Simulation summary

According to r2SCAN with HSE06's shift, amorphous In18Ga8Te74 (remark: a learned potential made the glass) has a refractive index at 1550 nm of 4.005. According to r2SCAN with HSE06's shift, glassy Ge–Te–Se–S (16 at.% Ge, 11 at.% Te, 29 at.% Se and 44 at.% S) (remark: a learned potential made the glass) has a refractive index at 1550 nm of 2.405. At the r2SCAN with HSE06's shift level, glassy Sb–Te–Se (30 at.% Sb, 38 at.% Te and 32 at.% Se) (remark: a learned potential made the glass) shows a refractive index at 1550 nm of 4.172. According to r2SCAN with HSE06's shift, amorphous Ge25Sb11Ag9Te55 (remark: a learned potential made the glass) has a refractive index at 1550 nm of 4.889. According to r2SCAN with HSE06's shift, glassy As–Se–S (25 at.% As, 51 at.% Se and 24 at.% S) (remark: a learned potential made the glass) has a refractive index at 1550 nm of 2.621. At the r2SCAN with HSE06's shift level, glassy Ge–As–Se (10 at.% Ge, 24 at.% As and 66 at.% Se) (remark: a learned potential made the glass) shows a refractive index at 1550 nm of 2.643. According to r2SCAN with HSE06's shift, glassy Ge–Te–Se (9 at.% Ge, 21 at.% Te and 70 at.% Se) (remark: a learned potential made the glass) has a refractive index at 1550 nm of 3.058. According to r2SCAN with HSE06's shift, glassy Ga–Te–Se (17 at.% Ga, 24 at.% Te and 59 at.% Se) (remark: a learned potential made the glass) has a refractive index at 1550 nm of 3.315. According to r2SCAN with HSE06's shift, glassy Ge–Te–Se–S (44 at.% Ge, 24 at.% Te, 14 at.% Se and 18 at.% S) (remark: a learned potential made the glass) has a refractive index at 1550 nm of 3.550. According to r2SCAN with HSE06's shift, glassy Ge–Te–Se (44 at.% Ge, 12 at.% Te and 44 at.% Se) (remark: a learned potential made the glass) has a refractive index at 1550 nm of 3.429. At the r2SCAN with HSE06's shift level, glassy Ge–As–P–Se (22 at.% Ge, 26 at.% As, 14 at.% P and 38 at.% Se) (remark: a learned potential made the glass) shows a refractive index at 1550 nm of 3.162. According to r2SCAN with HSE06's shift, glassy Ge–Te–Se (28 at.% Ge, 33 at.% Te and 39 at.% Se) (remark: a learned potential made the glass) has a refractive index at 1550 nm of 3.176. According to r2SCAN with HSE06's shift, amorphous Ge25As10Se65 (remark: a learned potential made the glass) has a refractive index at 1550 nm of 2.500. According to r2SCAN with HSE06's shift, glassy Ge–Sb–Se (13 at.% Ge, 51 at.% Sb and 36 at.% Se) (remark: a learned potential made the glass) has a refractive index at 1550 nm of 4.552. According to r2SCAN with HSE06's shift, glassy As–Te–Se (30 at.% As, 49 at.% Te and 21 at.% Se) (remark: a learned potential made the glass) has a refractive index at 1550 nm of 4.048. At the r2SCAN with HSE06's shift level, amorphous Ge10Te83S7 (remark: a learned potential made the glass) shows a refractive index at 1550 nm of 4.635. At the r2SCAN with HSE06's shift level, glassy Ge–Sb–Se–S (44 at.% Ge, 21 at.% Sb, 12 at.% Se and 23 at.% S) (remark: a learned potential made the glass) shows a refractive index at 1550 nm of 4.197. At the r2SCAN with HSE06's shift level, glassy Ga–Ge–Te–Se (30 at.% Ga, 10 at.% Ge, 44 at.% Te and 16 at.% Se) (remark: a learned potential made the glass) shows a refractive index at 1550 nm of 3.272. According to r2SCAN with HSE06's shift, glassy Ge–As–Te–Se (6 at.% Ge, 10 at.% As, 76 at.% Te and 8 at.% Se) (remark: a learned potential made the glass) has a refractive index at 1550 nm of 4.507. At the r2SCAN with HSE06's shift level, glassy Ge–Si–Se–S (14 at.% Ge, 14 at.% Si, 58 at.% Se and 14 at.% S) (remark: a learned potential made the glass) shows a refractive index at 1550 nm of 2.188. At the r2SCAN with HSE06's shift level, amorphous As39S61 (remark: a learned potential made the glass) shows a refractive index at 1550 nm of 2.416. According to r2SCAN with HSE06's shift, glassy Si–Se–S (15 at.% Si, 71 at.% Se and 14 at.% S) (remark: a learned potential made the glass) has a refractive index at 1550 nm of 2.295. At the r2SCAN with HSE06's shift level, amorphous Ge27Ga19S54 (remark: a learned potential made the glass) shows a refractive index at 1550 nm of 2.689. At the r2SCAN with HSE06's shift level, amorphous Ge30Te45Se25 (remark: a learned potential made the glass) shows a refractive index at 1550 nm of 3.563.